Computed values

A Zn atom (bonded to 4 O and 1 H; to 4 O without the defect; 2.13 Å from the defect) at interstitial H (charge -1; as H on metal; nearest metals Zn at 1.6 Å, In at 2.1 Å, Zn at 2.1 Å, Ga at 3.0 Å and In at 3.2 Å) in low-density non-crystalline InGaZnO₄ (mass density 4.75 g/cm³) was studied in LAK on r2SCAN geometries (remark: such values missed their lab check; a learned potential made the glass; usually not the lowest form at this charge), where its quadrupole coupling C_Q of ⁶⁷Zn equals 42.5 MHz.